{"compound": "Zn2SnO4 (P4122) with Ta on 6.25% of the Sn sites (7.7×10²⁰ cm⁻³)", "system": "periodic array of neutral dopants, at the undoped r2SCAN lattice, no spin-orbit coupling", "method": "r²SCAN", "remark": "the same calculation in HSE06 missed its lab check", "calculated doping-induced band gap change between the host-like band edges [eV]": 0.068}
{"compound": "the reaction Mo(PF3)5* → Mo(PF3)4* + PF3* on Mo/Si-terminated tetragonal MoSi2(110)", "method": "optB88-vdW//rev-vdW-DF2", "remark": "this method puts whole depositions too far uphill", "reaction energy E_rxn, non-interacting separate adsorbates [eV]": -1.95}
{"compound": "a-In-Ga-O (cation ratio In:Ga = 3:1)", "system": "In atom (with a share of the trapped electrons; neighbours O at 2.06, 2.09, 2.11 and 2.25 Å; nearest metal In at 2.85 Å; 6.52 Å from the defect) at interstitial H (charge -1; as a hydroxyl; nearest metals In at 2.5 Å, In at 2.5 Å, In at 2.6 Å, In at 2.8 Å and In at 3.2 Å)", "method": "r²SCAN", "remark": "not checked against measurements; a learned potential made the glass; metals trap two of the electrons, and in HSE06 such forms are almost never as stable as charge +1; includes a lasting rearrangement of the glass; without the cell's charged background, about 0.2 eV higher per unit of positive charge; with the core hole its sign may differ", "In 1s binding energy shift in the initial-state approximation, relative to the In mean in the pristine film [eV]": 0.05, "In 1s binding energy shift without final-state effects, relative to the same atom in the absence of the defect [eV]": 0.25}
{"compound": "amorphous InGaZnO4 with 6.9 OH/nm²", "system": "band of the O-H stretch of hydrogen-bonded OH bonded to Ga and In (one mode per cell) at the reacting site after the step O-H* + O-SiH2(NEt2)* → (O)2SiH2* + HNEt2 (earlier: SiH2(NEt2)2 binds at O-H and loses NEt2 as HNEt2), computational cell 1.2 nm² in area", "method": "r²SCAN+rVV10", "remark": "such values missed their lab check in r2SCAN+rVV10; one small patch, and a learned potential made the glass; the product may have lower forms; rough for a hydrogen-bonded group", "ν_anh (Morse estimate) [cm⁻¹]": 3049}